hexagonal ZnLiGe (P-6m2, hexagonal), at the r2SCAN equilibrium geometry / r²SCAN + spin-orbit coupling / average Fermi velocity 8.34 ×10⁵ m/s